Formula & Space group & Functional & Remark & Transition-state energy E$_{TS}$ for dissociative adsorption of O$_2$ with the RPBE functional [eV] \\
\hline
tetragonal Cu$_8$As(301) slab & I4/mmm & RPBE & on (301), next to Cu, at a higher saddle than the lowest, with the bond at 1.75 Å & -0.128 \\
monoclinic Pd$_5$B$_2$(100) slab & C2/c & RPBE & on (100), nearest to B, at a higher saddle than the lowest, with the bond at 1.26 Å & 0.42 \\